Calculated properties

Ru(0001) with 4.0 Cl per nm² on its terrace, etch step *RuO + *Cl → RuOCl(g) (the Ru is an adatom, and takes Cl from the terrace), 1.01 nm² cell by r2SCAN+rVV10 (remark: not checked against measurements; a higher saddle may lie on the way; a structure isn't fully relaxed; the open-shell product is less sure) → overall barrier (largest rise from any state to a later one, desorption included) 5.14 eV
dissociation of adsorbed Al(CH<sub>3</sub>)<sub>3</sub>I into adsorbed Al(CH<sub>3</sub>)<sub>2</sub>I and CH<sub>3</sub> on the Al-terminated Al<sub>3</sub>Ta(110) surface by RPBE//rev-vdW-DF2 (remark: this method puts whole depositions too far uphill) → reaction energy (each species adsorbed separately) -0.39 eV
ZnO (P63mc), wurtzite structure, in shear on (10-11) along [-12-10], other stresses relaxed by r²SCAN → volume change (at 21% shear strain) -2.6 %, volume change (at 24.5% shear strain) -3.7 %, volume change (at 26.4% shear strain) -4.4 %, volume change (at 28% shear strain) -5.0 %, volume change (at 28.9% shear strain) -5.5 %, volume change (at 29.8% shear strain) -6.0 %
interstitial O in amorphous In-Ga-O with an In/Ga atomic ratio of 1/2, at a site where it rests at charge 0 as a peroxide ion, with O bonded to Ga at 2.01 Å, Ga at 2.10 Å, In at 2.45 Å, and O bonded to Ga at 1.94 Å, In at 2.33 Å by HSE06 (relaxed in HSE06) (remark: a learned potential made the glass; not checked against measurements, and a related check on crystals missed; one site in one model) → effective correlation energy U -1.02 eV
gas-phase reaction TiCpMe3 → TiCpMe2 + Me by PBE0-D3(BJ) → bond dissociation enthalpy at 298 K 227.2 kJ/mol, reaction entropy at 298 K and 1 bar 163 J/(mol K)
the gas-phase reaction Ge(NiPr2)4 → Ge(NHiPr)(NiPr2)3 + propene by PBE0-D3(BJ) → magnitude of the transition state's imaginary frequency 882 cm-1, C-H distance in the transition state (breaking bond) 1.703 Å, N-C distance in the transition state (breaking bond) 1.591 Å, N-H distance in the transition state (forming bond) 1.136 Å
reactant complex of the gas-phase abstraction Rh(Me-amd)(CO)2 + H → Rh(CH3NC(CH3)NCH2)(CO)2 + H2, doublet; Me-amd: N,N'-dimethylacetamidinate by ωB97X-D3(BJ) → C-H distance (bond that the reaction breaks) 1.11 Å, C-H Mayer bond order (bond that the reaction breaks) 0.95, H-H distance (bond that the reaction forms) 3.34 Å, H-H Mayer bond order (bond that the reaction forms) 0.00
interstitial Rh in a-SiCN:H with 39 at.% H, q = 0, mean over supercells by PBEsol on r2SCAN geometries (remark: not checked against measurements; the glass is a bond-switching model) → barrier to migrate 10 Å from its lowest site 1.71 eV